Calculated properties

At the PBEsol + spin-orbit coupling level, intermetallic MgAgAu₂ [I4/mmm] shows a ħω_p of 8.1 eV, a root-mean-square Fermi velocity of 1.20 ×10⁶ m/s, a density of states at the Fermi level for both spins of 0.30 per eV per atom, a dimensionless electron–phonon coupling (EPC) strength λ of 0.26, an electron–phonon transport coupling constant λ_tr of 0.27 and a phonon energy at which the cumulative transport electron-phonon coupling reaches half its total of 8.8 meV.
According to PBEsol + spin-orbit coupling, intermetallic LuAu₄ [I4/m] has a ħω_p of 4.9 eV, a root-mean-square Fermi velocity of 0.78 ×10⁶ m/s, a logarithmic average phonon frequency ω_log of 9.1 meV, an Allen–Dynes root-mean-square phonon frequency ω_2 of 11 meV, an Eliashberg function moment 2∫ω α²F(ω) dω of 25 meV² and a phonon energy ħω where cumulative λ(ω) reaches λ/2 of 9.2 meV.